Computed values

[r²SCAN+rVV10] BaFe2Te3 (Pm): density ρ = 5.82 g/cm^3, formation energy with respect to competing phases = 27 meV per atom, E_coh per atom = 4.01 eV/atom
[r2SCAN meta-GGA] Zr2Ti6Ta (P6/mmm): density ρ = 6.41 g/cm^3, formation energy with respect to competing phases = 68 meV per atom, E_coh per atom = 5.20 eV/atom, density of states at the Fermi level = 1.08 per eV per atom
[r2SCAN meta-GGA] LiVTe2 (C2/m): density ρ = 5.54 g/cm^3, formation energy with respect to competing phases = 22 meV per atom, E_coh per atom = 3.48 eV/atom, density of states at the Fermi level = 0.31 per eV per atom
[r2SCAN meta-GGA] β-rhenium(IV) chloride: density ρ = 4.18 g/cm^3, formation energy with respect to competing phases = -12 meV per atom, E_coh per atom = 3.39 eV/atom